DFT results

compound; symmetry; functional; energy of formation [eV/atom]
CaZn₂In; Fm-3m; r²SCAN; -0.26